- HfZrTi2Se8 (space group Pmm2), In substitutional on Ti (site 1 of 2), 1-in-4 replacement: DFT (PBEsol) (remark: doubtful) substitutional energy 2.41 eV
- TiSi3C4 (space group P3m1), Al substitutional on Si (site 1 of 3), 1-in-12 replacement: DFT (LDA) (remark: doubtful: it includes the strain energy of another functional's geometry) substitutional energy 1.73 eV
- MnAlO3 (space group P-1), N substitutional on O (site 2 of 3), 1-in-18 replacement: DFT (r2SCAN) substitutional energy 4.07 eV
- Bi2Sb4Te9 (space group P1), As substitutional on Te (site 3 of 9), 1-in-18 replacement: PBE+D3(BJ) substitutional energy 0.78 eV
- SnSi3CGe3 (space group Pmm2), Bi substituting for Sn, 1 in 4: DFT (LDA) (remark: doubtful: it includes the strain energy of another functional's geometry) substitutional energy 0.74 eV
- TiMo2TaS8 (space group Pmm2), As substituting for S (next to 1 Mo and 2 Ti), 1 in 32: PET-OMat-S (machine-learned potential) (remark: doubtful: it includes the strain energy of another functional's geometry) substitutional energy 1.92 eV
- InGaAsSb (space group R3m), Ti substitutional on In, 1-in-7 replacement: DFT (PBE) substitutional energy 0.47 eV
- CaB3C3 (space group R3m), Ce substitutional on Ca, 1-in-4 replacement: DFT (PBE) (remark: doubtful: it includes the strain energy of another functional's geometry) substitutional energy -0.94 eV